Sn(OMe)4 adsorbed on bare Cu(111) (non-dissociative adsorption, θ = 1.14 nm⁻²) was studied in r2SCAN+rVV10 (remark: partly dissociated, with a bond stretched by over 18%), where its surface distortion energy equals 0.27 eV, its E(adsorbate in adsorbed geometry) − E(relaxed free adsorbate) equals 2.71 eV, its interaction energy of the deformed adsorbate and surface equals -5.90 eV and its E<sub>ads</sub>,nl (nonlocal dispersion part of the adsorption energy) equals -0.85 eV. CO/α-cristobalite SiO<sub>2</sub>(101) with 4.9 F nm⁻² (non-dissociative adsorption, θ = 0.61 nm⁻²) was studied in r2SCAN+rVV10, where its surface distortion energy equals 0.00 eV, its E(adsorbate in adsorbed geometry) − E(relaxed free adsorbate) equals 0.00 eV, its interaction energy of the deformed adsorbate and surface equals -0.16 eV, its E<sub>ads</sub>,nl (nonlocal dispersion part of the adsorption energy) equals -0.09 eV, its ΔZPVE upon adsorption equals 0.02 eV and its highest normal-mode wavenumber of the adsorbate in the harmonic approximation equals 2204 cm-1. Within r2SCAN+rVV10, GeCl4 adsorbed on bare Si(100), with buckled dimers (p(2×2)) (coverage 0.85 per nm², intact) (remark: at best metastable, as a reacted form is lower in r2SCAN+rVV10) is found to have a surface distortion energy of 0.01 eV, an E(adsorbate in adsorbed geometry) − E(relaxed free adsorbate) of 0.01 eV, an interaction energy of the deformed adsorbate and surface of -0.48 eV, an E<sub>ads</sub>,nl (nonlocal dispersion part of the adsorption energy) of -0.31 eV, a ΔZPVE upon adsorption of 0.01 eV and a highest normal-mode wavenumber of the adsorbate in the harmonic approximation of 452 cm-1. Within r2SCAN+rVV10, Si(OEt)4 adsorbed on β-Si3N4(0001) with 6.0 NH2 and 6.0 NH per nm² (non-dissociative adsorption, θ = 0.67 nm⁻²) is found to have a surface distortion energy of 0.02 eV, an E(adsorbate in adsorbed geometry) − E(relaxed free adsorbate) of 0.05 eV, an interaction energy of the deformed adsorbate and surface of -0.90 eV and an E<sub>ads</sub>,nl (nonlocal dispersion part of the adsorption energy) of -0.51 eV. atomic Cl adsorbed on GaN(0001), with three F for every four top Ga atoms (coverage of 0.95 × 10¹⁴ cm⁻²) was studied in r2SCAN+rVV10 (remark: a self-trapped state could be lower; the gap nearly closes, so it's sensitive to the cell and method; the slab has an unscreened polarization field; a bond of the surface opens), where its surface distortion energy equals 1.23 eV, its interaction energy of the deformed adsorbate and surface equals -3.09 eV, its E<sub>ads</sub>,nl (nonlocal dispersion part of the adsorption energy) equals -0.23 eV, its ΔZPVE upon adsorption equals 0.03 eV and its highest normal-mode wavenumber of the adsorbate in the harmonic approximation equals 292 cm-1. Within r2SCAN+rVV10, pyrrole adsorbed on fluorinated monoclinic HfO2(-111), with 18.3 F per nm² (non-dissociative adsorption, θ = 0.76 nm⁻²) (remark: the surface is metastable, as it has a lower form; a bond of the surface opens) is found to have a surface distortion energy of 0.40 eV, an E(adsorbate in adsorbed geometry) − E(relaxed free adsorbate) of 0.09 eV, an interaction energy of the deformed adsorbate and surface of -1.30 eV and an E<sub>ads</sub>,nl (nonlocal dispersion part of the adsorption energy) of -0.38 eV. Hf(NEt2)4 adsorbed on amorphous Al2O3 with 7.2 OH per nm² (non-dissociative adsorption, θ = 0.45 nm⁻²) was studied in r2SCAN+rVV10 (remark: one small patch, and a learned potential made the glass; the surface is metastable, as it has a lower form; at best metastable, as a reacted form is lower in r2SCAN+rVV10), where its surface distortion energy equals 0.31 eV, its E(adsorbate in adsorbed geometry) − E(relaxed free adsorbate) equals 0.77 eV, its interaction energy of the deformed adsorbate and surface equals -2.53 eV and its E<sub>ads</sub>,nl (nonlocal dispersion part of the adsorption energy) equals -1.03 eV. (benzene)(1,3-cyclohexadiene)ruthenium adsorbed on bare Mo(110) (non-dissociative adsorption, θ = 0.89 nm⁻²) was studied in r2SCAN+rVV10 (remark: partly dissociated, with a bond stretched by over 18%), where its surface distortion energy equals 0.57 eV, its E(adsorbate in adsorbed geometry) − E(relaxed free adsorbate) equals 7.35 eV, its interaction energy of the deformed adsorbate and surface equals -11.66 eV and its E<sub>ads</sub>,nl (nonlocal dispersion part of the adsorption energy) equals -1.25 eV. Within r2SCAN+rVV10, C5H5N adsorbed on clean W(110) (non-dissociative adsorption, θ = 0.88 nm⁻²) is found to have a surface distortion energy of 0.31 eV, an E(adsorbate in adsorbed geometry) − E(relaxed free adsorbate) of 1.78 eV, an interaction energy of the deformed adsorbate and surface of -5.43 eV and an E<sub>ads</sub>,nl (nonlocal dispersion part of the adsorption energy) of -0.67 eV. MoO<sub>2</sub>Cl<sub>2</sub> on an otherwise clean Ru(0001) surface (non-dissociative adsorption, θ = 0.99 nm⁻²) was studied in r2SCAN+rVV10 (remark: partly dissociated, with a bond stretched by over 18%; at best metastable, as a reacted form is lower in r2SCAN+rVV10), where its surface distortion energy equals 0.38 eV, its E(adsorbate in adsorbed geometry) − E(relaxed free adsorbate) equals 5.22 eV, its interaction energy of the deformed adsorbate and surface equals -9.29 eV, its E<sub>ads</sub>,nl (nonlocal dispersion part of the adsorption energy) equals -0.77 eV, its ΔZPVE upon adsorption equals 0.00 eV and its highest normal-mode wavenumber of the adsorbate in the harmonic approximation equals 773 cm-1. Within r2SCAN+rVV10, SiH(NMe2)3 adsorbed on hydroxylated monoclinic ZrO2(-111), with 4.5 bridging OH per nm² (non-dissociative adsorption, θ = 0.75 nm⁻²) (remark: a bond of the surface opens) is found to have a surface distortion energy of 0.60 eV, an E(adsorbate in adsorbed geometry) − E(relaxed free adsorbate) of 0.74 eV, an interaction energy of the deformed adsorbate and surface of -2.67 eV and an E<sub>ads</sub>,nl (nonlocal dispersion part of the adsorption energy) of -0.76 eV. RuCp2 adsorbed on bare TiN(100) (non-dissociative adsorption, θ = 0.86 nm⁻²) was studied in r2SCAN+rVV10, where its surface distortion energy equals 0.03 eV, its E(adsorbate in adsorbed geometry) − E(relaxed free adsorbate) equals 0.00 eV, its interaction energy of the deformed adsorbate and surface equals -0.77 eV and its E<sub>ads</sub>,nl (nonlocal dispersion part of the adsorption energy) equals -0.48 eV. CO adsorbed on hydroxylated bixbyite Y<sub>2</sub>O<sub>3</sub>(111) with 3.1 × 10¹⁴ bridging OH per cm² (non-dissociative adsorption, θ = 0.52 nm⁻²) was studied in r2SCAN+rVV10, where its surface distortion energy equals 0.02 eV, its E(adsorbate in adsorbed geometry) − E(relaxed free adsorbate) equals 0.00 eV, its interaction energy of the deformed adsorbate and surface equals -0.45 eV, its E<sub>ads</sub>,nl (nonlocal dispersion part of the adsorption energy) equals -0.12 eV, its ΔZPVE upon adsorption equals 0.04 eV and its highest normal-mode wavenumber of the adsorbate in the harmonic approximation equals 2148 cm-1. Within r2SCAN+rVV10, octafluorocyclobutane adsorbed on bare Cu2O(111) (non-dissociative adsorption, θ = 0.81 nm⁻²) (remark: the surface is metastable, as it has a lower form) is found to have a surface distortion energy of 0.02 eV, an E(adsorbate in adsorbed geometry) − E(relaxed free adsorbate) of 0.01 eV, an interaction energy of the deformed adsorbate and surface of -0.54 eV and an E<sub>ads</sub>,nl (nonlocal dispersion part of the adsorption energy) of -0.37 eV. methanol on the bare NiAl(110) surface (non-dissociative adsorption, θ = 1.08 nm⁻²) was studied in r2SCAN+rVV10, where its surface distortion energy equals 0.06 eV, its E(adsorbate in adsorbed geometry) − E(relaxed free adsorbate) equals 0.04 eV, its interaction energy of the deformed adsorbate and surface equals -0.91 eV, its E<sub>ads</sub>,nl (nonlocal dispersion part of the adsorption energy) equals -0.19 eV, its ΔZPVE upon adsorption equals 0.05 eV and its highest normal-mode wavenumber of the adsorbate in the harmonic approximation equals 3615 cm-1. Within r2SCAN+rVV10, hexafluoroacetylacetone (enol) adsorbed on 4H-SiC(0001), with one OH on each top Si atom (non-dissociative adsorption, θ = 1.02 nm⁻²) (remark: an idealized termination) is found to have a surface distortion energy of 0.02 eV, an E(adsorbate in adsorbed geometry) − E(relaxed free adsorbate) of 0.03 eV, an interaction energy of the deformed adsorbate and surface of -0.75 eV and an E<sub>ads</sub>,nl (nonlocal dispersion part of the adsorption energy) of -0.46 eV.